Simulation summary

TiMn2S4 (010) surface in C2/m, monoclinic, 8.2 Å film | PBEsol+DMFT | largest long-lived d-shell local moment in the paramagnetic state: 3.854 Bohr magnetons | largest instantaneous d-shell magnetic moment: 3.983 Bohr magnetons